First-principles data

Crystal	Case	Method	Remark	Result
thermal ALD of CuAl2 on Al-terminated θ-CuAl2(001) from Cu(acac)2, then Al(CH3)3, then H2	doses: 10 Pa for 2 s then 100 Pa for 10 s then 100 Pa for 10 s, with 5 s purges, acac: acetylacetonate	a mean-field microkinetic model on rev-vdW-DF2 (worse than guessing on published processes)	this model missed its lab check; the precursor already loosens a ligand as it lands; the model has no sink for the precursor's carbon, so any that stays limits growth; saturation is unsure, as dense layers rebuild the surface; no growth of CuAl2, with solid Al2O3 favoured; that may be false, as this functional puts deposition too far uphill; not yet steady	net growth per cycle (GPC) of Al at 300 °C 0.011 atoms/nm²; net growth per cycle (GPC) of Cu at 300 °C 0.00 atoms/nm²
Al$_{3}$Ti thermal ALD recipe (dose 1: Ti(C$_{6}$H$_{6}$)$_{2}$, dose 2: Al(CH$_{3}$CH(CH$_{2}$)CH$_{3}$)3, starting surface: Al-terminated Al$_{3}$Ti(110))	doses: 10 Pa for 2 s then 100 Pa for 10 s, with 5 s purges	a mean-field microkinetic model on rev-vdW-DF2 (worse than guessing on published processes)	this model missed its lab check; the model has no sink for the precursor's carbon, so any that stays limits growth; the cycles deposit an excess of the co-reactant's metal, with solid C favoured; the co-reactant alone keeps depositing its own metal	net growth per cycle (GPC) of Al at 200 °C 110 atoms/nm²; net growth per cycle (GPC) of Ti at 200 °C 0.00 atoms/nm²; net growth per cycle (GPC) of Al at 300 °C 24 atoms/nm²; net growth per cycle (GPC) of Ti at 300 °C 0.00 atoms/nm²; net growth per cycle (GPC) of Al at 400 °C 2900 atoms/nm²; net growth per cycle (GPC) of Ti at 400 °C 0.00 atoms/nm²
thermal ALD process for RuAl with RuF5 as the first precursor and AlH(CH3)2 as the second reactant on Al-terminated RuAl(100)	doses: 10 Pa for 2 s then 100 Pa for 10 s, with 5 s purges	a mean-field microkinetic model on RPBE//rev-vdW-DF2 (worse than guessing on published processes)	this model missed its lab check; saturation is unsure, as dense layers rebuild the surface; self-limited growth, off the film's composition, with solid C favoured	net growth per cycle (GPC) of Al at 100 °C 0.00 atoms/nm²; net growth per cycle (GPC) of Ru at 100 °C 1.7 atoms/nm²
Al-terminated TiAl(110) surface (γ phase) dosed with Ti(C$_{6}$H$_{6}$)$_{2}$ and then AlH(CH$_{3}$)$_{2}$ during thermal ALD of TiAl	doses: 10 Pa for 2 s then 100 Pa for 10 s, with 5 s purges	a mean-field microkinetic model on r²SCAN+rVV10//rev-vdW-DF2 (worse than guessing on published processes)	this model missed its lab check; the model has no sink for the precursor's carbon, so any that stays limits growth; saturation is unsure, as dense layers rebuild the surface; the slab's lower magnetic state isn't used; no growth of TiAl, with solid Al4C3 favoured; that may be false, as this functional puts deposition too far uphill; not yet steady; the lack of growth may be false, as a ligand can't leave in the model	net growth per cycle (GPC) of Al at 200 °C 0.087 atoms/nm²; net growth per cycle (GPC) of Ti at 200 °C 0.00 atoms/nm²